Computed values

formula; symmetry; case; theory; remark; result
wurtz-stannite Cu2MgS4Si; -; Va_S, site 2a at 0 0.36 0.89; DD-RSH-CAM; further charges may be stable; "charge-state transition level (2+/0) referenced to the VBM 0.74 eV; charge-state transition level (2+/0) under the CBM 3.09 eV; charge-state transition level (0/-) referenced to the VBM 2.89 eV; charge-state transition level (0/-) under the CBM 0.94 eV; charge-state transition level (-/2-) referenced to the VBM 3.37 eV; charge-state transition level (-/2-) under the CBM 0.46 eV"
As2O7Zn2; C2/c; Si_As, site 8f at 0.24 0.02 0.54; r²SCAN with HSE06 band edges; further charges may be stable; "unpaired electron number in the q = 0 state 1; unpaired electron number in the q = -1 state 0.00"
Ca3Ir; Cmcm; -; r²SCAN+rVV10; -; d_NN(Ca–Ir) 2.88 angstrom
In2SSe2; I41md; Va_In; r²SCAN+rVV10 with HSE06 band edges; further charges may be stable; "charge-state transition level (+/-) referenced to the VBM 1.14 eV; charge-state transition level (+/-) under the CBM 1.22 eV; charge-state transition level (-/2-) referenced to the VBM 1.76 eV; charge-state transition level (-/2-) under the CBM 0.59 eV; charge-state transition level (2-/3-) referenced to the VBM 1.81 eV; charge-state transition level (2-/3-) under the CBM 0.54 eV"
Tm2(C2O4)3·6H2O; P-1; (112) surface, ending in 2 O over H, from the bulk band edges; HSE06; 4f levels left out; CBM depth below vacuum 2.7 eV
S2Zr; P63mc; P_S, site 2b at 1/3 2/3 0.38; r²SCAN+rVV10 with HSE06 band edges; -; "charge-state transition level (+/0) referenced to the VBM 0.37 eV; charge-state transition level (+/0) under the CBM 1.41 eV; charge-state transition level (0/-) referenced to the VBM 0.62 eV; charge-state transition level (0/-) under the CBM 1.17 eV"
ordered Hf0.5Zr0.5O2; Cmmm; H_i, in the growth that favours it most; r²SCAN with HSE06 band edges; further charges may be stable; "formation energy at the VBM for charge state +1 -1.94 eV; formation energy at the VBM for charge state -1 5.98 eV"
ordered CuAlTe0.5Se1.5(110) surface; C2; terminated by Cu over Se, from the bulk band edges; HSE06; -; valence band maximum below the vacuum level 5.7 eV